First-principles data

compound & space group & case & functional & remark & result \\
\hline
ZnGaInO4 & P2/m, #10 & fluorine–aluminum defect pair (F_i–Al_Ga), Ga and Zn ordered in rows, charge +2, spin 3/2, about C1 symmetry, nucleus: In with 6 O at 2.13 to 2.27 Å, 3.31 Å from the atom with the most spin & PBEsol on HSE06 geometries & the sign means little, as η is near 1 & quadrupole coupling eQVzz/h of ¹¹⁵In -140 MHz \\
bixbyite In2O3 & Ia-3 & F on O's site next to Mg on In's site, charge +1, spin 1/2, on the In site with 6 O at a mean 2.18 Å, about C1 symmetry, nucleus: In with 6 O at 2.12 to 2.29 Å, 2.29 Å from the atom with the most spin & PBEsol on HSE06 geometries & - & quadrupole coupling eQVzz/h of ¹¹⁵In 144 MHz; net spin on the atom (in its Voronoi cell) -0.004 electrons \\